BiPdOs in F-43m, no. 216 by HSE06 hybrid DFT => mean atomic volume 19.9 Å³ per atom
Mo3Ta3Ge2Si in P-62m, no. 189 by DFT-LDA => mean atomic volume 15.2 Å³ per atom
Ca3BaGe8 in R32, no. 155 by HSE06 hybrid DFT => mean atomic volume 24.9 Å³ per atom
Mg3Hf2 in R-3m by r2SCAN meta-GGA => mean atomic volume 22.7 Å³ per atom